First-principles data

With PET-MAD-S 1.6 (machine-learned potential), we obtain for Na6ZnGa2 (R-3m) a compression modulus of 21 GPa. With MACE-MPA-0 (machine-learned potential), we obtain for Fe6CoPt5 (P4/mmm) a compression modulus of 217 GPa. With PBE, we obtain for PbGe (F-43m) a compression modulus of 36 GPa. Calculations on VNCl (Cmmm) with PET-OMat-S (machine-learned potential) yield a compression modulus of 119 GPa.